| Formula | System | Theory | Remark | ⁷¹Ga QCC (C_Q) [MHz] | Electric field gradient asymmetry parameter |
|---|---|---|---|---|---|
| InGaZnO$_{4}$ (amorphous, low density, 4.75 g/cm³) | Ga atom (bonded to 4 O at 1.80 to 1.86 Å), pristine structure from quench run 6 | r2SCAN | such values missed their lab check; a learned potential made the glass | 15.4 | 0.64 |